Calculated properties

r2SCAN run on Sc2ZrAl5 (I4/mmm, No. 139) finished: absorption of a small sphere in water (400 to 700 nm) = 13 μm²/μm³, absorption of a small sphere in water (700 to 1350 nm) = 4.0 μm²/μm³
r2SCAN run on Pd5InBi (P4/mmm, No. 123) finished: absorption of a small sphere in water (400 to 700 nm) = 18 μm²/μm³, absorption of a small sphere in water (700 to 1350 nm) = 3.2 μm²/μm³
r2SCAN run on Th5Ge4As (I4/m) finished: absorption of a small sphere in water (400 to 700 nm) = 12 μm²/μm³, absorption of a small sphere in water (700 to 1350 nm) = 5.6 μm²/μm³
r2SCAN run on LaRhPd4 (Cmmm, No. 65) finished: absorption of a small sphere in water (400 to 700 nm) = 15 μm²/μm³, absorption of a small sphere in water (700 to 1350 nm) = 4.6 μm²/μm³
r2SCAN run on La4CuGa3 (P4/mmm) finished: absorption of a small sphere in water (400 to 700 nm) = 18 μm²/μm³, absorption of a small sphere in water (700 to 1350 nm) = 4.2 μm²/μm³
r2SCAN run on LiScPtIn (F-43m, No. 216) finished: absorption of a small sphere in water (400 to 700 nm) = 10 μm²/μm³, absorption of a small sphere in water (700 to 1350 nm) = 11 μm²/μm³
r2SCAN run on Mg4Ag2Ga (R-3m, No. 166) finished: absorption of a small sphere in water (400 to 700 nm) = 11 μm²/μm³, absorption of a small sphere in water (700 to 1350 nm) = 3.1 μm²/μm³
r2SCAN run on Nb2FeAu (P4/mmm, No. 123) finished: absorption of a small sphere in water (400 to 700 nm) = 13 μm²/μm³, absorption of a small sphere in water (700 to 1350 nm) = 3.5 μm²/μm³
r2SCAN run on MgZr3NiIr2Al2 (Amm2, No. 38) finished: absorption of a small sphere in water (400 to 700 nm) = 14 μm²/μm³, absorption of a small sphere in water (700 to 1350 nm) = 4.5 μm²/μm³
r2SCAN run on KNa6Au4 (P-6m2) finished: absorption of a small sphere in water (400 to 700 nm) = 40 μm²/μm³, absorption of a small sphere in water (700 to 1350 nm) = 11 μm²/μm³
r2SCAN run on SrAgSi (I-4m2, No. 119) finished: absorption of a small sphere in water (400 to 700 nm) = 26 μm²/μm³, absorption of a small sphere in water (700 to 1350 nm) = 9.6 μm²/μm³
r2SCAN run on MgZn6Ga2 (Immm) finished: absorption of a small sphere in water (400 to 700 nm) = 5.1 μm²/μm³, absorption of a small sphere in water (700 to 1350 nm) = 1.3 μm²/μm³
r2SCAN run on CrNi6Cu (P4/mmm) finished: absorption of a small sphere in water (400 to 700 nm) = 11 μm²/μm³, absorption of a small sphere in water (700 to 1350 nm) = 2.7 μm²/μm³
r2SCAN run on AgAu5Zn3 (P6_3/mcm, No. 193) finished: absorption of a small sphere in water (400 to 700 nm) = 25 μm²/μm³, absorption of a small sphere in water (700 to 1350 nm) = 1.9 μm²/μm³
r2SCAN run on filled skutterudite NdFe4P12 finished: absorption of a small sphere in water (400 to 700 nm) = 5.1 μm²/μm³, absorption of a small sphere in water (700 to 1350 nm) = 0.86 μm²/μm³
r2SCAN run on Heusler ScAu2In finished: absorption of a small sphere in water (400 to 700 nm) = 22 μm²/μm³, absorption of a small sphere in water (700 to 1350 nm) = 3.8 μm²/μm³
r2SCAN run on SrLaPt2As2 (P-3m1, No. 164) finished: absorption of a small sphere in water (400 to 700 nm) = 18 μm²/μm³, absorption of a small sphere in water (700 to 1350 nm) = 6.2 μm²/μm³
r2SCAN run on Y2Ag3Cd3 (R3m, No. 160) finished: absorption of a small sphere in water (400 to 700 nm) = 24 μm²/μm³, absorption of a small sphere in water (700 to 1350 nm) = 6.1 μm²/μm³
r2SCAN run on YRhH3 (Cmcm, No. 63) finished: absorption of a small sphere in water (400 to 700 nm) = 23 μm²/μm³, absorption of a small sphere in water (700 to 1350 nm) = 2.5 μm²/μm³
r²SCAN+rVV10 run on La3P2Se (P-3m1, No. 164) finished: absorption of a small sphere in water (400 to 700 nm) = 8.0 μm²/μm³, absorption of a small sphere in water (700 to 1350 nm) = 16 μm²/μm³
r²SCAN+rVV10 run on Ra4Pd (P2/m) finished: absorption of a small sphere in water (400 to 700 nm) = 42 μm²/μm³, absorption of a small sphere in water (700 to 1350 nm) = 7.5 μm²/μm³
r2SCAN run on Zr6CoPd (I4/mmm) finished: absorption of a small sphere in water (400 to 700 nm) = 15 μm²/μm³, absorption of a small sphere in water (700 to 1350 nm) = 3.9 μm²/μm³
r2SCAN run on V2Cr2Al (R-3m, No. 166) finished: absorption of a small sphere in water (400 to 700 nm) = 8.0 μm²/μm³, absorption of a small sphere in water (700 to 1350 nm) = 5.1 μm²/μm³
r²SCAN+rVV10 run on Zr2Te3 (C2/m, No. 12) finished: absorption of a small sphere in water (400 to 700 nm) = 16 μm²/μm³, absorption of a small sphere in water (700 to 1350 nm) = 11 μm²/μm³